First-principles data

formula & space group & case & functional & result \\
\hline
NiSc2TiO6 & R3 & - & r2SCAN+U & density 4.46 g/cm³; energy above competing phases 48 meV/atom \\
tetragonal NiCo$_2$Ge$_7$ & I4/mmm, tetragonal & - & r²SCAN & density 7.71 g/cm³; energy above competing phases 155 meV/atom; cohesive energy 4.07 eV/atom; states at Fermi level 0.47 per eV per atom \\
orthorhombic CuPt$_2$Rh & Cmmm, orthorhombic & - & r²SCAN & density 16.46 g/cm³; energy above competing phases -4 meV/atom; cohesive energy 5.29 eV/atom; states at Fermi level 0.81 per eV per atom \\
Hf8Cd8O & Pmm2 & no spin & r²SCAN & density 10.88 g/cm³; cohesive energy 3.90 eV/atom; states at Fermi level 0.594 per eV per atom \\
rhombohedral PaYO$_4$ & R-3m, rhombohedral & - & r²SCAN & density 8.17 g/cm³; energy above competing phases 6 meV/atom; cohesive energy 7.63 eV/atom \\
trigonal ZnCaLiSiC$_6$ & P-3m1, trigonal & - & r²SCAN & density 2.84 g/cm³; energy above competing phases -11 meV/atom; cohesive energy 5.74 eV/atom; states at Fermi level 0.14 per eV per atom \\
orthorhombic NiO$_2$ & Pnnm, orthorhombic & - & r²SCAN & density 5.87 g/cm³; energy above competing phases 112 meV/atom; cohesive energy 4.20 eV/atom \\
tetragonal Ga$_3$ZnPtIr$_3$ & P4mm, tetragonal & - & r²SCAN & density 15.60 g/cm³; energy above competing phases 52 meV/atom; cohesive energy 5.09 eV/atom; states at Fermi level 0.25 per eV per atom \\
rhombohedral NbScMn$_2$O$_6$ & R3, rhombohedral & - & r2SCAN+U & density 4.91 g/cm³; energy above competing phases 19 meV/atom \\
hexagonal AlBeNd$_3$S$_7$ & P6$_3$mc, hexagonal & - & r²SCAN & density 4.34 g/cm³ \\
hexagonal Pb$_2$GaHf$_4$NaN$_2$ & P6$_3$/mmc, hexagonal & - & r²SCAN & density 11.35 g/cm³; energy above competing phases 94 meV/atom; cohesive energy 5.37 eV/atom; states at Fermi level 0.29 per eV per atom \\
orthorhombic AgLa$_3$Sb$_2$Te$_2$ & I2$_1$2$_1$2$_1$, orthorhombic & - & r2SCAN+rVV10 & density 6.96 g/cm³; energy above competing phases 79 meV/atom; cohesive energy 4.68 eV/atom \\
rhombohedral ScLuC & R-3m, rhombohedral & - & r²SCAN & density 6.72 g/cm³; energy above competing phases 11 meV/atom; cohesive energy 5.84 eV/atom; states at Fermi level 0.54 per eV per atom \\
Ti5Au4 & P4/nmm & - & r²SCAN & density 11.22 g/cm³; cohesive energy 4.54 eV/atom; states at Fermi level 0.654 per eV per atom \\
AlTi15O32 & Fmmm & - & r2SCAN+U & density 4.19 g/cm³; energy above competing phases 28 meV/atom; states at Fermi level 0.11 per eV per atom \\
rhombohedral Al$_2$TaTi$_2$C$_2$ & R-3m, rhombohedral & - & r²SCAN & density 6.14 g/cm³; energy above competing phases 83 meV/atom; cohesive energy 6.34 eV/atom; states at Fermi level 0.50 per eV per atom \\